Compound & Symmetry & Method & Result \\
\hline
Rb₂BaPt₂(CN)₈ & P4/mmm & r2SCAN & formation energy -0.28 eV per atom \\
titanium tantalum nitride (Ti₄TaN₅) & I4/m & linear response in r2SCAN & electron-phonon coupling λ 0.92 \\